DFT results

formula & symmetry & system & method & remark & result \\
\hline
gaseous NbF & - & - & PBE0-D3(BJ) & - & Nb-L bond length (L bound through F) 1.873 angstrom; q(Nb) of the central atom, IAO 0.50 e; atoms-in-molecules (AIM) charge of the central Nb atom 0.70 e \\
pristine RuAl(110) & - & C atom (bonded to H and 2 C, and to Ru of the surface; one of 2 alike) of intact adsorbed (2,4-dimethylpentadienyl)(ethylcyclopentadienyl)ruthenium, coverage 1.00 per nm² & r2SCAN+rVV10 & partly dissociated, with a bond stretched by over 18% & carbon–hydrogen bond length 1.10 angstrom; minimum bond distance r_min(C–C) 1.45 angstrom; longest C-C bond distance 1.47 angstrom; r(C_ads–Ru_surf) 2.16 angstrom; Δz above the uppermost heavy atom of the adsorbate-free surface 2.1 angstrom \\
Pd on Te's site in free-standing monolayer 2H-MoTe2 & - & - & HSE & a hybrid suits the metal reservoir poorly; not checked against measurements & formation energy when neutral (from fcc Pd and solid Te) 1.93 eV \\
V_Ga close to the interface of amorphous HfO2 deposited on amorphous InGa3Zn2O8 & - & 3.0 Å into the amorphous InGa3Zn2O8 from interface 1 & r²SCAN & one site in one model; shallow levels aren't counted; the defect moves or rebonds away from this site; includes a wider rearrangement of the stack & thermodynamically stable charge state with EF at the valence band maximum of amorphous InGa3Zn2O8 2 e; thermodynamically stable charge state for EF at the a-InGa3Zn2O8 CBM -3 e \\
polar orthorhombic (Pca21) ZrO2 with Ce on 12.5% of the cation sites & - & (111) film at 0% biaxial strain, one quasi-random Zr28Ce4O64 cell & r2SCAN+rVV10 & not checked against measurements & lattice parameter a 5.302 angstrom; unit-cell dimension along the b axis 5.117 angstrom; lattice constant c 5.146 angstrom \\
one Al atom on free-standing monolayer 1T-PtS2 with two S vacancies, one in each face and as close as they can be & - & - & HSE06+rVV10 on r2SCAN+rVV10 geometries & not checked against measurements; the empty opening is metastable; a trap on the path costs more to leave; leaving the opening costs more & through-plane migration barrier across the sheet from the landing site 0.56 eV \\
diamond-cubic Ge & - & Li interstitial, charge +1, no free-carrier scattering, 1e20 defects/cm³, 300 K, relaxation-time approximation & HSE06 (partly with r2SCAN force constants) + T-matrix and Boltzmann transport & the same calculation in r2SCAN missed its lab check on dopants that give free carriers & ν at 50% cumulative κL 1.3 THz; phonon mean free path at 50% cumulative thermal conductivity 540 nm \\
amorphous InGaZnO_x (In/Ga/Zn molar ratio 1/1/4) & - & Zn atom (bonded to 4 O; 3.99 Å from the defect) at interstitial H (charge -1; as H on metal; nearest metals Zn at 1.6 Å, Zn at 1.8 Å, In at 2.9 Å, Zn at 3.0 Å and In at 3.3 Å) & r²SCAN & such values missed their lab check; a learned potential made the glass; usually not the lowest form at this charge & C_Q(⁶⁷Zn) 22.5 MHz; ηQ 0.65 \\
supported Pt_4 cluster on hydroxylated α-Al2O3(0001) at a bridging-OH density of 15.3 nm⁻² & - & unreacted with the surface & rev-vdW-DF2 & the same calculation in r2SCAN+rVV10 missed its lab check; the flat form isn't level & energy of the heaped or upright form less the flat-lying form -1.21 eV \\
gaseous TiF2(NH3) & - & name: amminedifluorotitanium & ωB97M-V//ωB97X-D3(BJ) & spin-contaminated & weight of Ti-centered 4s orbitals in the relaxed anion's excess-electron orbital 20 %; weight of H-centered 1s orbitals in the relaxed anion's excess-electron orbital 12 %; weight of N-centered 2s orbitals in the relaxed anion's excess-electron orbital 7 %; contribution from outside the free atoms' occupied shells to the extra electron's orbital in the optimised anion 59 %; RMS radius of the excess-electron orbital in the relaxed anion 3.9 angstrom \\
Fe adatom on pristine freestanding monolayer h-BN & - & - & RPBE on r2SCAN+rVV10 geometries & not checked against measurements; assumes that the spin changes freely & through-plane migration barrier across the sheet from the landing site 4.60 eV \\
Mo(cyclo-CCHCHCHCH)(CO)2(NO) adsorbed on the Mo(110) surface & - & - & RPBE//rev-vdW-DF2 & the same calculation in rev-vdW-DF2 missed its lab check; a ligand is bound by another atom than usual; some starts fell apart, so it may be short-lived & ΔEf (vs. Mo(s), CH4(g), H2O(g), NH3(g), H2(g)) 9.96 eV \\
intermediate of the gas-phase silylation Ir(acac)(cod) + Si2H6 → Ir(SiH3)(cod) + SiH3OC(CH3)(CHC(CH3)(O)) & - & singlet, whose only reacting bonds are the old Ir-O and the new Ir-Si; acac: acetylacetonate, cod: 1,5-cyclooctadiene & ωB97X-D3(BJ) & - & relative entropy at 298 K and 1 bar (vs. separated reactants) -176.0 J/(mol K); d(Ir–Si) of the additional bond between the reactants 2.36 angstrom; MBO(Ir–Si) for the additional bond between reactants 1 and 2 0.93; Hirshfeld fragment charge (first reactant) 0.24 e \\
the gas-phase reaction Zn(acac)2 + HF → ZnF(acac) + Hacac & - & acac: acetylacetonato & PBE0-D3(BJ) & - & imaginary frequency of the transition state (absolute value) 109 cm-1; internuclear distance of the partially broken F-H bond in the activated complex 1.015 angstrom; internuclear distance of the partially broken Zn-O bond in the activated complex 2.551 angstrom; r‡(O···H), forming 1.359 angstrom; r‡(Zn···F), forming 2.094 angstrom \\
gas-phase dissociative ionization e⁻ + Zr(OMe)3 → Zr(OMe)2 + OCH3⁺ (rearranged) + 2 e⁻ & - & - & B2GP-PLYP-D3(BJ)//ωB97X-D3(BJ) & not checked against measurements; a ground state's spin is unsure & thermochemical threshold Eth(0 K) 12.44 eV \\
hydroxylated monoclinic HfO2(-111), with 2.3 terminal OH and 2.3 bridging OH per nm² & - & loss peak (mostly the O-H stretch of OH bonded to Hf) in the infrared difference spectrum (after less before, reacting groups only, field normal to the surface, 20 cm-1 line width) of the step O-H* + ZnEt2 → O-ZnEt* + C2H6, 1.3 nm² cell & r2SCAN+rVV10 & such values missed their lab check in r2SCAN+rVV10; the product may have lower forms & band position (harmonic approximation) 3809 cm-1 \\
RuCpEt(CO)2 adsorbed on diamond(100)-(2×1), with one H on each dimer atom & - & coverage 0.99 per nm², intact & HSE06-D3//r2SCAN+rVV10 & not checked against measurements & E_slab+ads − E_slab − E_ads,free -0.62 eV \\
*CH3NC(CH3)NCH2 → *CH3NC(CH3)NCH + *H over Ni(111) & - & - & r2SCAN+rVV10//rev-vdW-DF2 & the same calculation in rev-vdW-DF2 missed its lab check & energy barrier for the surface reaction from the adsorbed initial state 0.60 eV; ETS relative to the gas-phase reactant -2.40 eV \\
reaction SbO(OH)2(g) → SbO(OH)(g) + OH(g) & - & - & CCSD(T)//ωB97X-D3(BJ) & not checked against measurements & bond dissociation energy (BDE) at 0 K 1.77 eV \\
a single W adatom on Si(111), with one Cl on each top Si atom & - & - & transition-state theory on rev-vdW-DF2 with r2SCAN+rVV10's prefactor & the same calculation in r2SCAN+rVV10 missed its lab check on barriers; assumes that the spin changes freely along the path & jump rate per path along the easiest diffusion direction at 25 °C 2e-21 s⁻¹; jump rate per path along the easiest diffusion direction at 100 °C 1e-14 s⁻¹; jump rate per path along the easiest diffusion direction at 250 °C 4.7e-07 s⁻¹; jump rate per path along the easiest diffusion direction at 400 °C 0.0082 s⁻¹ \\
aqueous-phase water attack on the phosphosilicate glass (PSG) model cluster Si(OH)3-OPO(OH)2 with rupture of the Si–O bond & - & 3 further explicit waters, in pure water, associative path & PBE0-D3(BJ)/SMD//B3LYP-D4 & this method missed its lab check & ΔGRC relative to isolated reactants (T = 25 °C) -27.5 kJ/mol; relative Gibbs energy of intermediate 1 (adduct, 25 °C, separated reactants = 0) 12.9 kJ/mol; relative free energy of the second transition structure (H transfer) at 25 °C, with the sum of the isolated reactants set to zero 22.1 kJ/mol; G_rel of intermediate 2 (adduct, 25 °C, reference: reactants at infinite separation) 12.2 kJ/mol; Gibbs free energy of TS3 (Si-O bond cleavage) relative to the separated reactants at 25 °C 15.1 kJ/mol; ΔG of the product complex vs. separated reactants (25 °C) -25.2 kJ/mol \\
Cu3Al & Pmmn & (110) top surface, current along [001], single crystal with fully diffuse surfaces, with the a axis shorter than b & r2SCAN + a Boltzmann size-effect model & not checked against measurements; its bulk resistivity comes from a calculation that missed its lab check & 295 K resistivity of a 5 nm-thick film 12.9 μΩ·cm; 295 K resistivity of a 10 nm-thick film 9.38 μΩ·cm; 295 K resistivity of a 20 nm-thick film 7.34 μΩ·cm \\
amorphous MoO3, OH coverage 4.1 nm⁻² (native MoOx model) & - & reaction O-H* + HfCp2Me2 → O-Hf(C5H5)2Me* + CH4 (HfCp2Me2 = bis(cyclopentadienyl)dimethylhafnium), 1.46 nm² cell & HSE06-D3(BJ)//r2SCAN+rVV10 & not checked against measurements; one patch of a glass that a learned potential made & E(separated products) − E(separated reactants) -2.91 eV \\
gas-phase reaction Hf(CH3O)(MeCp)2(CH3) + SiH(NH2)3 → HfH(CH3O)(MeCp)2 + Si(CH3)(NH2)3 & - & second reactant: a molecular model of a hydride on nitride; surface modeled: silicon nitride & transition-state theory with Eckart tunneling on ωB97M-V//ωB97X-D3(BJ) & not checked against measurements & common logarithm of the high-pressure limiting rate coefficient in cm³ molecule⁻¹ s⁻¹ at 100 °C -30.3; common logarithm of the high-pressure limiting rate coefficient in cm³ molecule⁻¹ s⁻¹ at 200 °C -27.5; common logarithm of the high-pressure limiting rate coefficient in cm³ molecule⁻¹ s⁻¹ at 300 °C -25.7; common logarithm of the high-pressure limiting rate coefficient in cm³ molecule⁻¹ s⁻¹ at 400 °C -24.4 \\